DFT results

* Hf2Ti2CN(010) (Cmmm, No. 65), 11.4-Å-thick slab: PBE mean distance to the closest neighbouring atom 2.154 Å, z_max − z_min of the slab's atomic positions 10.59 Å, separation of the closest pair of atoms 2.109 Å
* KF (Fm-3m), (001) surface, 8.1 Å film: PBE mean distance to the closest neighbouring atom 2.694 Å, z_max − z_min of the slab's atomic positions 5.407 Å, separation of the closest pair of atoms 2.684 Å
* In2AlAs3 (I-4m2), (100) surface, 8.4 Å film: r2SCAN mean distance to the closest neighbouring atom 2.537 Å, z_max − z_min of the slab's atomic positions 6.910 Å, separation of the closest pair of atoms 2.427 Å
* TaWS4 (Cm), sheet, 3 layers: PBE+D3(BJ) mean distance to the closest neighbouring atom 2.423 Å, separation of the outermost nuclei along the surface normal 15.02 Å, mean interlayer spacing ⟨d⟩ 5.932 Å
* pyrite-type PdSb2(001), 9.8-Å-thick slab: PBE mean distance to the closest neighbouring atom 2.661 Å, z_max − z_min of the slab's atomic positions 7.849 Å, separation of the closest pair of atoms 2.640 Å
* ordered W0.5Mo0.5(010) (Cmmm, No. 65), 8.9-Å-thick slab: PBEsol mean distance to the closest neighbouring atom 2.662 Å, z_max − z_min of the slab's atomic positions 6.535 Å, separation of the closest pair of atoms 2.659 Å
* TaWO4(010) (Cmmm, No. 65), 3.5-Å-thick slab: r2SCAN mean distance to the closest neighbouring atom 1.969 Å, z_max − z_min of the slab's atomic positions 2.635 Å, separation of the closest pair of atoms 1.911 Å
* MgO, (110)-oriented slab, thickness ≈ 7 Å, Ni substituted for the outermost Mg: PBEsol mean distance to the closest neighbouring atom 2.020 Å, separation of the outermost nuclei along the surface normal 5.828 Å, nearest-neighbour separation between a substitutional atom and the host film 1.994 Å
* orthorhombic PdGe(001), 6.2-Å-thick slab: PBEsol mean distance to the closest neighbouring atom 2.475 Å, z_max − z_min of the slab's atomic positions 5.008 Å, separation of the closest pair of atoms 2.468 Å
* AlB3P4, sheet: PBEsol mean distance to the closest neighbouring atom 1.914 Å, separation of the outermost nuclei along the surface normal 0.000 Å, a-axis length 6.784 Å, mean interatomic distance between boron and its 3 nearest neighbouring atoms 1.897 Å, mean interatomic distance between aluminum and its 3 nearest neighbouring atoms 2.158 Å
* HfTaS2Te2 (P2/m, No. 10), two-dimensional crystal, 3 monolayers: r2SCAN+D3(BJ) mean distance to the closest neighbouring atom 2.593 Å, separation of the outermost nuclei along the surface normal 16.84 Å, mean interlayer spacing ⟨d⟩ 6.525 Å
* Ba4In2S5Te2 (P4/mbm), (100) surface, 4.2 Å film: PBE mean distance to the closest neighbouring atom 2.753 Å, z_max − z_min of the slab's atomic positions 2.714 Å, separation of the closest pair of atoms 2.459 Å
* PbSbO2Br(100) (I4mm, No. 107), 5.9-Å-thick slab: PBE mean distance to the closest neighbouring atom 2.359 Å, z_max − z_min of the slab's atomic positions 4.203 Å, separation of the closest pair of atoms 1.990 Å
* ordered Sc0.5In0.5N, (110)-oriented slab, t_film ≈ 9 Å, surface ∥ parent {100}_cubic, outermost Sc → Y: PBEsol mean distance to the closest neighbouring atom 2.251 Å, separation of the outermost nuclei along the surface normal 7.092 Å, nearest-neighbour separation between a substitutional atom and the host film 2.282 Å
* ordered InP0.8As0.2(100) (Imm2, No. 44), 6.4-Å-thick slab: PBE mean distance to the closest neighbouring atom 2.571 Å, z_max − z_min of the slab's atomic positions 4.885 Å, separation of the closest pair of atoms 2.541 Å
* rock-salt BaSe(001), 16.4-Å-thick slab: PBEsol mean distance to the closest neighbouring atom 3.244 Å, z_max − z_min of the slab's atomic positions 13.09 Å, separation of the closest pair of atoms 3.215 Å